Calculated properties

AM05 gives TiCrN$_{2}$ in No. 123 (remark: doubtful: it includes the strain energy of another functional's geometry) an alloy formation enthalpy from the Fm$\bar{3}$m parent compounds TiN and CrN of -45.93 meV per atom.